DFT results

| crystal | space group | case | method | remark | result | measured |
|---|---|---|---|---|---|---|
| 8H-SiC | - | -4.5% [0001] uniaxial strain | GFN1-xTB (tight binding) | - | harmonic mean of the directional hole effective masses 0.758 mₑ; elastic strain energy 31.54 meV atom⁻¹; uniaxial stress σ (positive in tension) -20.03 GPa | unstrained SiC (α, P63mc): hole mass = 1 m_e (weighted average) |
| demicheleite-(Br) (BiSBr) | - | (010) in-plane biaxial strain of +2% | r²SCAN+D4 | doubtful | harmonic mean of the directional hole effective masses 1.388 mₑ | - |
| Tl3B2Ta2NbO12 | Amm2, #38 | in the K3B2Ta2NbO12 lattice | PBEsol | - | harmonic mean of the directional hole effective masses 1.040 mₑ | - |
| NiPSe3 | R3, #146 | (0001) in-plane biaxial strain of -1.5% | rev-vdW-DF2 | doubtful: the gap is so narrow that the bands may be inverted | harmonic mean of the directional hole effective masses 0.853 mₑ | - |
| InSbSe2Te | R3m | - | GLLB-SC | - | harmonic mean of the directional hole effective masses 0.515 mₑ | - |
| SnSiO4 | P321, #150 | - | PBE | - | harmonic mean of the directional hole effective masses 1.581 mₑ | - |
| SiGe5N8 | Pm, #6 | (001) in-plane biaxial strain of +0.8% | PBE | doubtful | harmonic mean of the directional hole effective masses 1.684 mₑ | - |
| Al4AsSb3 | Cm | -0.75% biaxial strain in the (010) plane | GLLB-SC | - | harmonic mean of the directional hole effective masses 0.254 mₑ | - |
| Mo2Se3Te | P3m1, #156 | - | r2SCAN | - | harmonic mean of the directional hole effective masses 1.072 mₑ | - |
| lutetium gallium aluminum oxide LuGaAl2O6 | R3, #146 | - | PBE | doubtful | harmonic mean of the directional hole effective masses 2.200 mₑ | - |
| gallium aluminum nitride Ga2AlN3 | P3m1, #156 | - | PBEsol | - | harmonic mean of the directional hole effective masses 0.458 mₑ | - |
| lead zirconium titanium oxide Pb2ZrTiO6 | Amm2, #38 | - | AM05 | - | harmonic mean of the directional hole effective masses 0.566 mₑ | - |
| PaOBr3 | C2/m, #12 | +2.4% [100]/[010] shear strain | r²SCAN+D3(BJ) | doubtful | harmonic mean of the directional hole effective masses 2.131 mₑ | - |
| Mg2SnGeO6 | R3 | - | r²SCAN+rVV10 | - | harmonic mean of the directional hole effective masses 1.897 mₑ | - |
| TiO2 | P3121 | +1% uniaxial strain along [11-20] | AM05 | doubtful | harmonic mean of the directional hole effective masses 1.658 mₑ | unstrained TiO2 (anatase, I41/amd): hole mass = 0.8 m_e |
| scandium copper selenide ScCu3Se3 | R-3, #148 | (0001) in-plane biaxial strain of +3% | PBEsol | - | harmonic mean of the directional hole effective masses 0.262 mₑ; elastic strain energy 13.07 meV atom⁻¹; average in-plane stress (σxx + σyy)/2 (tensile > 0) 3.816 GPa | - |
| lithium yttrium niobium nitride Li4YNbN4 | P2/m, #10 | - | r2SCAN | - | harmonic mean of the directional hole effective masses 0.531 mₑ | - |
| tungsten molybdenum oxide W2MoO9 | Cmmm, #65 | - | PBE | doubtful: the gap is so narrow that the bands may be inverted | harmonic mean of the directional hole effective masses 1.909 mₑ | - |
| SnZn5S6 | P3m1 | - | revPBE | - | harmonic mean of the directional hole effective masses 0.574 mₑ | - |
| PbFBr | P4/nmm, #129 | - | PBE | - | harmonic mean of the directional hole effective masses 1.283 mₑ | - |
| GaBN2 | P-62m, #189 | under 2 GPa pressure | rev-vdW-DF2 | - | harmonic mean of the directional hole effective masses 1.142 mₑ | - |
| h-BN | P63/mmc | +2% biaxial strain in the (0001) plane, other dimensions held | rev-vdW-DF2 | doubtful | harmonic mean of the directional hole effective masses 0.965 mₑ; elastic strain energy 22.59 meV atom⁻¹ | - |
| delafossite-type CuTaN2 | - | (10-10) in-plane biaxial strain of -0.8% | GLLB-SC | - | harmonic mean of the directional hole effective masses 0.442 mₑ | - |
| hafnium tin oxide HfSnO4 | Cmmm, #65 | biaxially strained by +1.6% in the (100) plane, cell otherwise fixed | AM05 | - | harmonic mean of the directional hole effective masses 1.780 mₑ; elastic strain energy 10.56 meV atom⁻¹; average in-plane stress (σxx + σyy)/2 (tensile > 0) 8.094 GPa | - |